[rev-vdW-DF2] Si(001)-2×1 with adsorbed H on all spectator sites, band of the Si-H stretch of SiH2 bonded to two Si (the lower in wavenumber of 2 such; one mode per cell) at the reacting site before the step Cl* + H* → HCl(g) (with one atom from each of two neighbouring top atoms that aren't dimerised (SiH-Cl and SiH-H); each site atom also has an outer H), in-plane cell area of 2.4 nm²: harmonic frequency = 2093 1/cm
[rev-vdW-DF2] amorphous SiO2 with 4.1 OH per nm², band of the O-H stretch of hydrogen-bonded OH bonded to Si (the 2nd highest in wavenumber of 3 such; one mode per cell) at the reacting site before the step O-H* + HfCl4 → O-HfCl3* + HCl, 1.5 nm² cell (remark: such values missed their lab check in r2SCAN+rVV10; one small patch, and a learned potential made the glass): harmonic frequency = 3443 1/cm